formula  method  remark  hopping diffusion barrier in the easiest direction [eV]  barrier for exchange with a surface atom [eV]
single W adatom on Cu(111) with 0.25 ML Au substituted into the top layer  GGA-PBEsol  not checked against measurements; the added element's arrangement is assumed  0.217  0.697